When BaO8V3 (No. 11) is calculated with r2SCAN meta-GGA, the calculated band gap is 0.93 eV.

When alpha-Ga4GeO8 (No. 12) (+3% uniaxial strain parallel to [010]) is calculated with r2SCAN meta-GGA, the calculated smallest direct gap is 2.825 eV.

We ran DFT (PBEsol) on double perovskite MoO6Sr2Ti (No. 225) and found that its energy of formation is -2.88 eV/atom.

We ran r²SCAN+D3(BJ)-ATM on AsNa3S4 (No. 217) and found that its volume is 21.3 Å³/atom.

When As2FePdTi2 (No. 122) (under an applied pressure of 2.5 GPa) is calculated with DD-r²SCANH, the calculated band gap is 1.21 eV.

When Cl4CsH2Rb (No. 97) is calculated with r2SCAN meta-GGA (remark: doubtful), the hole mass (harmonic mean over directions) is 1.556 m_e.

We ran r2SCAN meta-GGA on As3Cd2CsMg2 (No. 115) and found that its elastic constant C13 is 13.85 GPa, its elastic constant C33 is 42.43 GPa, its elastic constant C44 is 12.25 GPa, its Poisson's ratio (Hill average) is 0.245, its longitudinal speed of sound in a polycrystal is 3.406 km/s and its transverse speed of sound in a polycrystal is 1.980 km/s.

When InNiPd4 (No. 65) is calculated with PET-OMat-S (machine-learned potential), the energy of formation is -0.24 eV/atom.

When AgAl4Cu2 (No. 166) (under an applied pressure of 6 GPa) is calculated with r2SCAN meta-GGA, the lattice constant a is 2.740 Å, the lattice constant c is 45.41 Å, the density is 5.784 g/cm³, the mean distance to the nearest neighbour is 2.606 Å, the shortest distance from Ag to its first shell of neighbours is 2.702 Å and the longest distance from Ag to its first shell of neighbours is 2.740 Å.

We ran MN12-SX on Ag2BiK3NaSb (No. 1) and found that its calculated band gap is 1.43 eV.

When GdMnRuGa2 (I-4m2) is calculated with PET-OMat-S (machine-learned potential), the lowest optical phonon at the zone centre (negative if imaginary) is 87.06 cm⁻¹.

When Nb2ReS8W (No. 6) is calculated with SG4, the density of states within about 0.4 eV of the Fermi level is 0.275 states/eV per atom.